We ran MACE-MPA-0 (machine-learned potential) on the (11-20) face of GaAlNAs (space group #160) (3.6-Å-thick slab) and found that its surface energy per unit area is 0.33 J/m2.
When the (11-20) face of vanadium aluminum carbide MAX phase (4.3-Å-thick slab) is calculated with PBEsol, the mean NN distance is 2.106 Å, the separation of the film's two opposite outermost atomic planes is 2.928 Å and the min. internuclear distance is 1.918 Å.
When the (11-20) face of 2H-gallium phosphide (7.8-Å-thick slab) is calculated with PBEsol+D3(BJ) (remark: doubtful: it includes the strain energy of another functional's geometry), the surface energy per unit area is 1.06 J/m2. In the lab, GaP (zinc-blende, F-43m) shows a surface energy of 1.9 J/m² ((110) face).
When the (11-20) face of CoCuSn intermetallic (space group #194) (8.5-Å-thick slab) is calculated with PBEsol, the surface energy per unit area is 1.09 J/m2.
We ran PBEsol on the (11-20) face of GaBSb2 (space group #156) (6.0-Å-thick slab) and found that its surface energy per unit area is 0.37 J/m2.
When the (100) face of scandium gallium nitride Sc3Ga2N5 (space group #12) (13.9-Å-thick slab) is calculated with LDA, the mean NN distance is 2.057 Å, the separation of the film's two opposite outermost atomic planes is 13.14 Å and the min. internuclear distance is 1.911 Å.
When WMo2S3Se3 (space group Cm) is calculated with r2SCAN+D3(BJ), the directionally averaged hole effective mass (harmonic mean) is 0.789 m_e.
We ran PBE on Pt4Ag4MgPb3 intermetallic (space group #25) (remark: doubtful: it includes the strain energy of another functional's geometry) and found that its energy of mixing ΔE_mix (reference states: PtAgPb and PtAgMg, both in space group Imma) is -3.453 meV per atom.